formula & symmetry & theory & computed electronic band gap [eV] \\
\hline
RbLi2PuCl6 & R-3 & HSE06 & 3.6 \\